Crystal  Symmetry  System  Method  Mean density of states in a window of roughly ±0.4 eV centred on E_F [states/eV per atom]
B1 Cr1 Mo1  P4/mbm, #127  (1,1) superlattice  r2SCAN+rVV10  0.691
Ti4CO2N  P4/mmm  1 + 1 superlattice  LDA  0.519